DFT results

DFT (r2SCAN) run on Be₂PtSe₃ (P4₂/mmc, No. 131) finished: density = 6.67 g/cm³, cohesive energy = 4.20 eV/atom
DFT (PBEsol) run on MoSi (P4/nmm, No. 129) finished: density = 7.48 g/cm³, states at Fermi level = 0.32 per eV per atom
HSE06, on the structure from r²SCAN+rVV10 run on NaAsF₆ (sodium hexafluoroarsenate) (R3̄, No. 148) finished: electronic permittivity in HSE06 = 1.87
DFT (r2SCAN) run on CaAlTcO₆ (F4̄3m, No. 216) (remark: without LO-TO splitting) finished: highest zone-center phonon = 926 cm-1
r²SCAN with independent particles and HSE06's gap, at 589 nm run on KLuO₂ (R3̄m, No. 166), gap: HSE06, wavelength: 589, thickness: 500 finished: refractive index at 589 nm, if that lies below the direct gap = 1.86, birefringence at 589 nm, if that lies below the direct gap = 0.069
optB86b-vdW run on TlGe₃TeI₅ (P2₁/m, No. 11) finished: density = 5.56 g/cm³, energy above competing phases = 36 meV/atom
r²SCAN+rVV10 run on Cu2ZnTiS4 (P-42m) finished: formation energy = -0.8 eV/atom
hybrid DFT (HSE06) run on BAsO₃ (P2₁, No. 4) finished: computed least direct gap = 5.84 eV